Simulation summary

La2InTe in Cmcm
functional: the Boltzmann equation for a metal (r2SCAN, scaled by Ziman's formula, with PBEsol's spin-orbit correction)
phonon-limited resistivity at 77 K from the Ziman formula (r2SCAN, including any spin-orbit correction): 14.84 μΩ cm

Nd2Ru3IrB4 in P-4m2
functional: r2SCAN
E_f: -0.60 eV atom⁻¹

2H-AuAlO2
functional: r2SCAN
E_f: -2.08 eV atom⁻¹

MgAs2O6 in P-31m
functional: r2SCAN
electron effective mass for density of states calculations: 0.40 mₑ
m*_DOS,h: 15.60 mₑ
minimum interband spacing to the next-higher band over near-edge electron states: 1.92 eV
lightest principal electron mass: 0.36 mₑ
largest principal value of the conduction-band effective mass tensor: 0.51 mₑ
splitting between the spin-up and spin-down conduction band minima: 0.00 eV